Compound	Symmetry	Theory	Remark	Heat of formation [eV atom⁻¹]
Ru4Cu2NiAl7	C2/m	DFT-r2SCAN	doubtful: it includes the strain energy of another functional's geometry	-0.64